ωB97M-V//r2SCAN+rVV10 predicts that GaMe3 adsorbed on GaN(0001), with three Cl for every four top Ga atoms (coverage 0.95 per nm², reacted: split into GaC2H6Cl (with Cl from the surface, unbound) and CH3 (on Ga), 1 Ga-C bond opened) (remark: not checked against measurements; the slab has an unscreened polarization field; other products may be lower) has a reactive adsorption energy relative to the gas-phase molecule (negative = exothermic) of -0.91 eV.

r2SCAN+rVV10 predicts that polar orthorhombic (Pca21) HfO2 with Gd on 6.25% of the cation sites and compensating vacancies on 1.56% of the O sites ((111) film at +1% biaxial strain, one quasi-random Hf30Gd2O63 cell, uniform polarization reversal with the polar and spacer layers swapping roles) (remark: another path to the same state is lower; 4f levels left out) has a cell volume per cation at the saddle point of 35.11 Å^3 and a calculated Eg (at the transition state) of 4.00 eV.

HSE06 predicts that magnesium at the hafnium position next to tungsten at the hafnium position (Mg_Hf–W_Hf) in ordered Hf0.5Zr0.5O2 (#7) (polar orthorhombic phase, Hf and Zr in alternate (001) planes, charge -1, spin 1/2, about C1 symmetry, nucleus: Mg with 6 O at 2.07 to 2.26 Å, part of the defect, 3.64 Å from the atom with the most spin) (remark: the isotropic part lacks core polarization) has a ²⁵Mg Fermi contact term a_iso of 0.01 MHz and a ²⁵Mg axial hyperfine parameter b (A∥ = a + 2b) of -0.10 MHz.

r2SCAN+rVV10 on rescaled r2SCAN geometries gives P trapped at a vacancy of Ti in TiSi2 (Cmcm) (remark: not checked against measurements; the lowest interstitial has a host atom off its site, which may take a high barrier to reach; in the undisturbed crystal it would dissolve less, bind to vacancies more strongly and perhaps move faster) a log₁₀ cv for 50% P trapping at 100 °C (cv in vacancies per host atom) of -39.1, a log₁₀ cv for 50% P trapping at 400 °C (cv in vacancies per host atom) of -21.7 and a log₁₀ cv for 50% P trapping at 800 °C (cv in vacancies per host atom) of -13.6.

LAK on r2SCAN geometries predicts that hexagonal GaN (P63mc) with Bi substituting for 2.78% of the N atoms (1.2×10²¹ cm⁻³) (periodic dopants in the neutral charge state, lattice vectors of the r2SCAN-relaxed undoped host, spin-orbit effects omitted) (remark: the same calculation in HSE06 missed its lab check; other states lie between the host-like edges) has a calculated doped-minus-undoped band gap difference using the host-like band edges of 0.149 eV.

HISS gives Si occupying one C site near the interface between (0001)-oriented 4H-SiC and its Al2O3 overlayer (interface 2: Al2O3 on the (000-1) C-polar face of 4H-SiC, site 5.8 Å into the 4H-SiC, 4 Si neighbours) (remark: one site in one model; the same calculation in HSE06 missed its lab check) a position of the +1/0 charge transition level relative to the valence-band maximum of 4H-SiC of 0.47 eV.

RPBE on rescaled rev-vdW-DF2 geometries predicts that one Ir atom occupying the Al lattice site 4.4 Å below the Al/Ir-terminated (110) face of IrAl (remark: the same calculation in rev-vdW-DF2 missed its lab check on pure metals) has a substitution energy E_sub (Ir on the Al site, elemental solid reference states) of 3.88 eV.

rev-vdW-DF2 predicts that SiH4 adsorbed on Co/Si-terminated CoSi(100) precovered with 1.3 iPr-amd per nm² (1.56 nm² cell, iPr-amd: N,N'-diisopropylacetamidinate) (remark: this method missed its lab check on clean surfaces; it may split as it lands) has an adsorption energy ΔE_ads (exothermic negative) of -1.14 eV.

HSE06 predicts that hafnium at the lanthanum position next to the oxygen self-interstitial (Hf_La–O_i) in hexagonal La2O3 (#164) (charge +2, spin 1/2, about C1 symmetry, nucleus: La with 8 O at 2.34 to 3.14 Å, 4.88 Å from the atom with the most spin) (remark: the isotropic part lacks core polarization) has an isotropic hyperfine constant a_iso of ¹³⁹La of 5.83 MHz and a lanthanum-139 axial hyperfine parameter b (with A∥ = a + 2b) of 4.32 MHz.

r2SCAN+rVV10 predicts that the ligand transfer F* + Al(C2H5)3 → C2H5* + AlF(C2H5)2, which hands C2H5 to a top Hf atom (originally bonded to 6 F) on amorphous HfF4 (1.39 nm² cell) (remark: one site of one small amorphous model) has a carbon-hafnium distance in the transition-state geometry, for the bond that forms of 2.27 Å, an aluminum-fluorine distance in the transition-state geometry, for the bond that forms of 1.77 Å, a r(Al-C) at the TS, bond broken of 2.72 Å, a r(F-Hf) at the TS, bond broken of 2.11 Å and a ν_imag of the transition state (lower bound) of 108 cm-1.

r2SCAN ΔSCF on r2SCAN+rVV10 geometries predicts that an F atom (in ClF, which has no bond to the surface; bonded to Cl) of reacted ClF3 (split into ClF (with no bond to the surface) and 2 × F (on Si)) on hydrogen-passivated Si(111) surface with one H per outermost Si atom (surface concentration Γ = 0.87 nm⁻²) (remark: not checked against measurements; other products may be lower) has a ΔEIS(F 1s) relative to F bonded to Cl in gaseous ClF3, averaged over 3 such F atoms of -0.35 eV.

r²SCAN predicts that an In atom (bonded to 5 O; 3.41 Å from the defect) at an O vacancy holding one H (charge +1; as H on metal; the missing O was bonded to 2 In and 2 Ga; nearest metals Ga at 1.9 Å, Ga at 2.4 Å, In at 2.4 Å, In at 2.8 Å and In at 3.4 Å) in amorphous 2:3:1 indium-gallium-zinc oxide (remark: such values missed their lab check, which had only other elements; a learned potential made the glass) has a ¹¹⁵In quadrupolar coupling constant C_Q of 304 MHz and a quadrupole asymmetry parameter η of 0.54.

HSE06 gives magnesium at the indium position next to a vacancy on the indium sublattice (Mg_In–V_In) in bixbyite In2O3 (#206) (first In site 6-coordinate by O, mean 2.18 Å, second In site 6-coordinate by O, mean 2.19 Å, spin-only moments 3 μB (charge +1) and 2 μB (charge 0)) (remark: the same atoms are lower as another defect; such values missed their lab check) an energy released on relaxing charge state +1 from the equilibrium geometry of charge state 0 to its own of 0.73 eV, an electron–phonon coupling strength (Huang–Rhys factor) in charge state +1, from the geometry of charge state 0 of 22, a ħω_eff, charge state q = +1, along the +1/0 configuration coordinate of 26 meV, an energy released on relaxing charge state 0 from the equilibrium geometry of charge state +1 to its own of 1.07 eV, an electron–phonon coupling strength (Huang–Rhys factor) in charge state 0, from the geometry of charge state +1 of 31 and a ħω_eff, charge state q = 0, along the +1/0 configuration coordinate of 30 meV.

HISS predicts that a Si vacancy near the interface of Si3N4 on Si(111) (4.6 Å into the Si from interface 1, at a site bonded to 4 Si, Fermi level at the VBM of Si, against Si) (remark: one site in one model; a nearby site is lower; a lower state of another sort isn't counted; not checked against measurements) has a defect formation energy E_f for q = +2 of 4.24 eV, a defect formation energy E_f for q = +1 of 4.01 eV, a defect formation energy E_f for q = 0 of 4.32 eV and a defect formation energy E_f for q = -1 of 5.28 eV.

rev-vdW-DF2//r2SCAN+rVV10 gives the reaction ZnEt* → Zn* + Et* (further dissociation; following ZnEt2 → ZnEt* + Et*; the grafted Zn is bonded to one N of the surface) on TiN(100) surface, no adsorbates or surface termination groups (1.16 nm² surface cell) (remark: not checked against measurements) an activation barrier from the start of the path of 0.03 eV and an activation energy of the reverse reaction of 0.20 eV.

HSE06 on r2SCAN+rVV10 geometries gives Hf0.5Zr0.5O2 (polar orthorhombic, No. 29) doped with Mg and Ta on 6.25% and 12.5% of the cation sites respectively (σ = 0, single SQS configuration, Hf13Zr13Ta4Mg2O64) (remark: not checked against measurements) a calculated Eg (counting any defect levels) of 5.04 eV.

r2SCAN on HSE06 geometries predicts that a tantalum interstitial defect (Ta_i) in 4H-SiC (4H polytype, charge +2, spin 1/2, about Cs symmetry, nucleus: C with 4 Si at 1.84 to 1.89 Å, 3.96 Å from the atom with the most spin, mean of 2 alike) has a spin density integrated over the atom's Voronoi cell of 0.014 electrons.

r2SCAN ΔSCF on r2SCAN+rVV10 geometries predicts that a surface F atom (bonded to Al, and to W of the adsorbate; level with the adsorbate-free surface's top heavy atom) beside intact adsorbed WF6 on AlN(0001) with 0.75 F per top-layer Al atom (surface concentration Γ = 1.00 nm⁻²) (remark: its lab check passed, but had no case like this; the slab has an unscreened polarization field; the slab's own field lowers the top's lines by roughly 0.55 eV against the substrate's; a bond of the surface opens) has a binding energy Eb of the fluorine 1s level with respect to the vacuum level of the surface without adsorbates (calibrated to one measured line) of 693.46 eV.

r2SCAN+rVV10//rev-vdW-DF2 gives the reaction Zr(CH3CH(CH2)CH3)F3* → Zr(CH3C(CH2)CH3)F3* + H* on Al-terminated D023-ZrAl3(110) (remark: the same calculation in rev-vdW-DF2 missed its lab check; the barrier may be too low, as DFT didn't follow the whole path) an energy barrier for the surface reaction from the adsorbed initial state of 0.41 eV.

LDA on r2SCAN+rVV10 geometries gives a parallel-plate capacitor of wurtzite-type AlN(0001) with both Pt(111) plates grounded (8 cation planes thick, fcc Pt strained to fit the film, abrupt single-domain model, with 1 N added for each outermost cation at its top interface, polarized toward the top interface) (remark: not checked against measurements; an electrode reconstructed; an electrode reconstructed in the reference capacitor; includes any change in the interface's reconstruction) an energy relative to the stoichiometric interface (N2 reference at 0 K, uncorrected) of 0.60 eV per N added.

DD-RSH-CAM predicts that rhodium at the indium position (Rh_In) in ordered In0.25Al0.75As (#215) (alloy with ordered site occupancies) (remark: less sure for a partly filled d or f shell) has a (+/0) level relative to the valence band maximum of 0.57 eV, a (+/0) level's depth below the conduction band minimum of 1.68 eV, a (0/-) level relative to the valence band maximum of 0.81 eV and a (0/-) level's depth below the conduction band minimum of 1.45 eV.

LAK on r2SCAN geometries predicts that an O atom (bonded to 1 In and 3 Zn at 1.91 to 2.21 Å) in amorphous In-Zn mixed oxide with a molar In-to-Zn ratio of 1:1 (no defects, quench #5) (remark: such values missed their lab check; a learned potential made the glass) has a ¹⁷O quadrupole coupling C_Q (eQV_zz/h) of 1.95 MHz.

r²SCAN predicts that a Ga atom (with a share of the trapped electrons; neighbours O at 1.93, 1.99, 2.00 and 2.01 Å; nearest metal Ga at 2.54 Å; 2.54 Å from the defect) at interstitial H (charge -1; as a hydroxyl; nearest metals Ga at 2.4 Å, Ga at 2.5 Å, Ga at 2.7 Å, Ga at 2.7 Å and Ga at 2.8 Å) in amorphous-phase Ga2O3 (remark: such values missed their lab check; a learned potential made the glass; metals trap two of the electrons) has a ⁷¹Ga quadrupolar coupling constant C_Q of 21.9 MHz and a quadrupole asymmetry parameter η of 0.67.

PBEsol ΔSCF on r2SCAN+rVV10 geometries gives a Cl atom (in AlCl2; bonded to Al) of the adsorbed product of the step O-H* + AlCl3 → O-AlCl2* + HCl on OH-terminated amorphous Ta2O5 (4.7 OH nm⁻²) (surface concentration Γ = 0.79 nm⁻²) (remark: its lab check passed, but had no case like this; one small patch, and a learned potential made the glass; the surface is metastable, as it has a lower form; the product may have lower forms) a binding energy Eb of the chlorine 2p3/2 level with respect to the vacuum level of the surface without adsorbates (calibrated to one measured line) of 202.95 eV.